Simulation summary

Q: What does LAK on r²SCAN geometries give for an O atom (bonded to 2 In and 1 Ga at 1.86 to 2.10 Å) (the higher in coupling of 2 such) in InGaZnO4 (amorphous, low density, 5.53 g/cm³) (no defects, quench #7) (remark: such values missed their lab check; a learned potential made the glass)?
A: The ¹⁷O QCC (C_Q) is 6.26 MHz.